First-principles data

PBE+D3(BJ) predicts that hexagonal CoNbS$_{4}$ (#187) has an atomic volume of 17.1 Å³ per atom. PET-OMat-S (machine-learned potential) predicts that hexagonal TiMoN$_{2}$ (#174) (uniaxial [11-20] strain of +1%) has an atomic volume of 10.6 Å³ per atom.